Calculated properties

DFT-r2SCAN run on In3Au2Sr2 (C2/m) finished: calculated bandgap = 0.0 eV
DFT-HSE06 run on AuCu2NaCl8 (P2/m) finished: calculated bandgap = 2.5 eV
DFT-HSE06 run on Cr4O9P2 (P21/c) finished: calculated bandgap = 3.5 eV
DFT-r2SCAN run on AuRhLa4 (P4/mcc) finished: calculated bandgap = 0.0 eV
r2SCAN+U run on RbAc2CoO5 (P4/mbm) finished: calculated bandgap = 2.3 eV
DFT-HSE06 run on C6H16F4N2Si (P21) finished: calculated bandgap = 8.2 eV
DFT-HSE06 run on YRbFr2Br6 (Fm-3m) finished: calculated bandgap = 5.3 eV
DFT-r2SCAN run on RuMn2Ta3 (P4/mmm) finished: calculated bandgap = 0.0 eV